Computed values

| compound | space group | case | method | remark | result |
|---|---|---|---|---|---|
| reaction Mo(CO)* → Mo* + CO* on Si-terminated hexagonal MoSi2(10-11) | - | - | rev-vdW-DF2 | an earlier saddle may be higher | Mo-O bond length in the transition state (breaking bond) 4.15 Å; rigid-slab imaginary frequency at the first-order saddle point, given as a positive number 62 cm^-1; net Bader charge of the adsorbate at the transition state -0.54 e; zero-point vibrational energy correction to the forward reaction barrier -0.02 eV |
| HCO/Ir(111) | - | - | rev-vdW-DF2 | - | minimum bond length from adsorbed-species carbon to surface iridium 1.95 Å; minimum bond length from adsorbed-species oxygen to surface iridium 2.15 Å; C–H bond length in the adsorbate 1.11 Å; C–O bond length in the adsorbate 1.26 Å |
| gaseous Mo(C2H4)(CO)4 | - | name: tetracarbonyl(ethylene)molybdenum | ωB97M-V//ωB97X-D3(BJ) | - | Mo 4d component of the MO emptied upon vertical ionization 64 %; O 2p component of the MO emptied upon vertical ionization 18 %; C 2p component of the MO emptied upon vertical ionization 14 %; r_rms of the orbital vacated on vertical ionisation 1.8 Å |
| niobium | Im-3m | grain-boundary-free, perfectly rough surfaces (p = 0), orientationally averaged | r2SCAN + a Boltzmann size-effect model | the phonons aren't converged | 295 K resistivity of a 5 nm-thick film 23.5 micro-ohm cm; 295 K resistivity of a 10 nm-thick film 21.4 micro-ohm cm; 295 K resistivity of a 20 nm-thick film 20.5 micro-ohm cm; 295 K resistivity of a 50 nm-thick film 19.9 micro-ohm cm |
| monoclinic hafnium oxide | P2₁/c | substitutional S impurity at the O site, most stable geometry for each charge state | DD-r2SCAN | not checked against measurements | (2+/0) transition level above the valence band 2.40 eV; shift per unit pressure of the (+2/0) defect level measured from the valence band edge, ET − EV -9 meV/GPa; pressure coefficient of EC − ε(+2/0) 17 meV/GPa |
| isolated neutral N–Sn diatomic system | - | lowest-energy state found, with respect to the isolated atoms | scalar-relativistic ωB97M-V | not checked against measurements | pair interaction energy at an interatomic distance of 0.15 Å 11428.3 eV; pair interaction energy at an interatomic distance of 0.2 Å 6652.3 eV; pair interaction energy at an interatomic distance of 0.25 Å 4128.9 eV; pair interaction energy at an interatomic distance of 0.3 Å 2705.2 eV; pair interaction energy at an interatomic distance of 0.35 Å 1868.1 eV; pair interaction energy at an interatomic distance of 0.4 Å 1346.1 eV |
| amorphous InGaZnO4 | - | In atom (bonded to 5 O; 2.48 Å from the defect) at interstitial H (charge +1; as a hydroxyl; nearest metals Zn at 2.3 Å, In at 2.5 Å, In at 2.6 Å, Ga at 2.8 Å and Zn at 3.0 Å) | r²SCAN | not checked against measurements; a learned potential made the glass; without the cell's charged background, about 0.2 eV higher per unit of positive charge; with the core hole its sign may differ | initial-state In 1s core-level binding energy shift relative to the In average in the defect-free film -0.06 eV; defect-induced initial-state shift in the In 1s binding energy of the same atom 0.17 eV |
| (2×1) Si(100) with H on every dimer atom, one each, after 3.4 nm⁻² of the H is displaced by F | - | 1.18 nm² surface cell | r2SCAN+rVV10 | - | Bader charge state (average net charge) of newly added F attached to 1 Si -0.88 e; mean F-Si bond length for added F bonded to 1 Si 1.609 Å |
| Cl on O's site in amorphous In-Ga oxide (In:Ga = 1:1) | - | at an O site originally bonded to Ga at 1.84 Å, Ga at 1.84 Å, In at 2.18 Å, Fermi level at the conduction band minimum, against ½Cl2 and ½O2 | HSE06 | a learned potential made the glass; not checked against measurements; one site in one model; the ion has left its site, so it's more like an interstitial near a neutral vacancy | formation energy in charge state -1 3.53 eV |
| reaction (Cp)* → cyclo[CCHCHCHCH]* + H* on Si-terminated C49-TiSi2(021) (axes a < c < b) | - | - | optB88-vdW//rev-vdW-DF2 | not checked against measurements | surface reaction energy ΔE, each adsorbate in its own cell -0.09 eV |
| regular Si-O bond near the interface of monoclinic HfO2(001) on amorphous SiO2 | - | 0.6 Å into the amorphous SiO2 from interface 1, total charge 0, reaction: Si-O + H2O → Si-OH + H-O | r2SCAN+rVV10 + transition-state theory with a kT/h prefactor | one path at one site in one model; the bonds that change differ from those named; not checked against measurements | log10(k_forward [s⁻¹]), ZPE included, at 125 °C -3.1; log10(k_forward [s⁻¹]), ZPE included, at 400 °C 3.7; zero-point-corrected log10 of the reverse reaction rate in s⁻¹ at 125 °C -3.0; zero-point-corrected log10 of the reverse reaction rate in s⁻¹ at 400 °C 3.7 |
| wurtzite GaN with La on 25% of the cation sites | - | stress-free, one quasi-random Ga36La12N48 cell | HSE06 | not checked against measurements | vL along c at constant D 6.41 km s⁻¹ |
| solid Zn4(OCH2tBu)4(Et)4 | - | molecular solid, space group: P42/n, formula units per primitive cell: 2 | rev-vdW-DF2 | this method missed its lab check on differences between like compounds; melting and decomposition are ignored; this method overstates metal-organics' vapor pressures, on average over tenfold; a very soft mode may overstate the entropy and pressure; this functional's sublimation energies depend on the pseudopotentials | log10 of the vapor pressure in Pa at 25 °C -7.7; log10 of the vapor pressure in Pa at 175 °C 0.6; log10 of the vapor pressure in Pa at 225 °C 2.2; log10 of the vapor pressure in Pa at 275 °C 3.6; sublimation temperature at 1 Torr vapor pressure 494 K |
| gas-phase dissociative ionization e⁻ + CH2FCH=CH2 → CH2FCHCH⁺ (rearranged) + H + 2 e⁻ | - | parent molecule: 3-fluoropropene | CCSD(T)//ωB97X-D3(BJ) | - | thermodynamic threshold energy at 0 K 12.80 eV |
| SrTiO₃ (perovskite, 4 f.u. cell, 1 Zr in place of Ti) | - | (001)-oriented film under +1% epitaxial strain, P1 symmetry, pseudocubic axes a ≤ b, monodomain at 0 K and fixed strain | PBEsol | the same calculation in r2SCAN+rVV10 missed its lab check; for one orientation of the dopants; the cell is polar, so this may be a frozen ferroelectric's response; omits the quantum motion that keeps real SrTiO3 non-polar | smallest principal component of the static permittivity tensor 51.4; intermediate principal static dielectric constant 59.3; highest principal value of the static permittivity tensor 71.9 |
| interstitial Si in amorphous Ti₃₅Al₁₅N₅₀ | - | atom relaxed after insertion at the largest voids, unweighted mean over sites | RPBE on r2SCAN geometries | the same calculation in r2SCAN missed its lab check; a learned potential made the glass; single hops understate the barrier to diffusion | lowest hopping barrier (single jump) 1.44 eV; E_sol(TS) of the lowest-barrier hop, ref. bulk Si 2.23 eV |
| amorphous SiO2 with 4.1 OH per nm² | - | reaction [C2H3O2]* + Mo(NtBu)2(NMe2)2 → NMe2* + [C2H3O2]Mo(NtBu)2(NMe2) (Mo(NtBu)2(NMe2)2 = bis(tert-butylimido)bis(dimethylamido)molybdenum) at a full inhibitor layer of acetic acid (bound by AcOH + OH* → C2H3O2* + H2O; 3.4 per nm²), 1.45 nm² cell | optB88-vdW//r2SCAN+rVV10 | not checked against measurements; one patch of a glass that a learned potential made; the slab has a lower form | E(adsorbed products) − E(separated reactants) -1.20 eV; net reaction energy with reactants and products at infinite separation 0.15 eV |
| an isolated pair of neutral Pd and Bi atoms | - | lowest electronic state found, relative to the separate atoms | scalar-relativistic Hartree-Fock | not checked against measurements | pair interaction energy at an interatomic distance of 0.4 Å 8460.7 eV; pair interaction energy at an interatomic distance of 0.45 Å 5921.9 eV; pair interaction energy at an interatomic distance of 0.5 Å 4287.7 eV; pair interaction energy at an interatomic distance of 0.6 Å 2412.5 eV; pair interaction energy at an interatomic distance of 0.7 Å 1404.2 eV; pair interaction energy at an interatomic distance of 0.8 Å 837.2 eV |
| the gas-phase ion-pair formation e⁻ + CuCp(C2H4) → CuCp⁻ + C2H4⁺ + e⁻ | - | - | ωB97M-V//ωB97X-D3(BJ) | not checked against measurements; a structure keeps a stray imaginary mode | thermodynamic threshold energy at 0 K 11.13 eV |
| a free-standing (100) film of 8 cation layers cut from polar orthorhombic (Pca21) Hf0.5Zr0.5O2 | - | polar axis c, Hf and Zr in alternate planes, bare | r2SCAN+rVV10 | the same calculation in HSE06 missed its lab check; the k-mesh can miss a band edge | ionisation energy from the bulk band edge (polarisation's positive face) 7.75 eV; bulk-based ionization potential (IP) of the negative polar face 8.05 eV |
| H/Si(001)-(2×1), H-covered everywhere but the reaction site | - | reaction SnCl4(g) → SnCl3* + Cl* (dissociative adsorption) at the two atoms of one dimer (bare Ge and bare Ge), 2.36 nm² surface cell | r2SCAN+rVV10 | - | product-state bond length of the newly formed Sn–Ge bond 2.61 Å; product-state bond length of the newly formed Cl–Ge bond 2.18 Å |
| initially bare Ru(0001), after adsorbing 15.9 F per nm² | - | reaction HF(g) → F(surface) + 1/2 H2(g), 0.76 nm² cell | RPBE//r2SCAN+rVV10 | r2SCAN+rVV10 missed its lab check | integral reaction energy at this coverage, averaged from zero coverage 0.49 eV |
| gaseous Mg(OMe)2 | - | - | PBE0-D3(BJ) | - | electric dipole moment 0.00 D; energy of the highest-lying occupied molecular orbital -7.08 eV; computed frontier orbital energy gap 5.99 eV; ZPVE 215.9 kJ mol⁻¹; standard molar entropy S°_m(298 K) 360 J/(mol K); harmonic ν̃ of the most intense IR band 1292 cm^-1 |
| single Re adatom on a free-standing pristine 1H-TaS₂ monolayer | - | - | r2SCAN+rVV10 on rev-vdW-DF2 geometries | not checked against measurements; noisy, as this method makes the sheet falsely magnetic | ΔE‡ for passage through the sheet, relative to the landing site 2.98 eV |